NaHgSb (sodium mercury antimonide) (space group P63mc, hexagonal); r²SCAN; formation energy from the elements: -0.4 eV atom⁻¹
Co-Ga compound Co3Ga (space group P4/mmm, tetragonal); r²SCAN; formation energy from the elements: -0.1 eV atom⁻¹
Cu2NiWS6 (copper nickel tungsten sulfide) (space group P2/c, monoclinic); r2SCAN+rVV10; formation energy from the elements: -0.3 eV atom⁻¹
BiCu3O4 (space group P21/m); r2SCAN+rVV10; formation energy from the elements: -0.9 eV atom⁻¹
AuPd6CoSe4S4 (space group P-4, tetragonal); PBEsol; formation energy from the elements: -0.3 eV atom⁻¹
SrIn2WTe6 (space group P1); r²SCAN; formation energy from the elements: -0.6 eV atom⁻¹
Mn2Sc2S5 (manganese scandium sulfide) (space group P2/m, monoclinic); r²SCAN; formation energy from the elements: -1.7 eV atom⁻¹
PtAu2O5 (platinum gold oxide) (space group C2/m, monoclinic); r²SCAN; formation energy from the elements: -0.3 eV atom⁻¹
SrInRhO4 (strontium indium rhodium oxide) (space group P21/c, monoclinic); r²SCAN; formation energy from the elements: -1.9 eV atom⁻¹
PrNd3 (space group I4/mmm); r²SCAN; formation energy from the elements: 0.0 eV atom⁻¹
YCoTi2N4 (yttrium cobalt titanium nitride) (space group P21/m, monoclinic); r²SCAN; formation energy from the elements: -1.5 eV atom⁻¹
Sr2YBiSe5 (strontium yttrium bismuth selenide) (space group P-1, triclinic); r²SCAN; formation energy from the elements: -1.8 eV atom⁻¹